Calculated properties

hexagonal diamond silicon, (0001) biaxial strain, ε = -2.25%; GGA-PBEsol; energy relative to the unstrained structure: 14.96 meV/atom; mean biaxial stress (tension positive): -5.419 GPa
CaC2-II in C2/c; PET-OMAD-S+D3(BJ) (machine-learned potential); lowest zone-center optical phonon frequency (negative if imaginary): 113.5 1/cm
InB5N6 in P-62m; PET-OMAD-S+D3(BJ) (machine-learned potential); formation enthalpy: -0.80 eV atom⁻¹
AlGaNP in Pm, +1.5% shear strain between [001] and [100]; GGA-PBE; lowest zone-center optical phonon frequency (negative if imaginary): 59.08 1/cm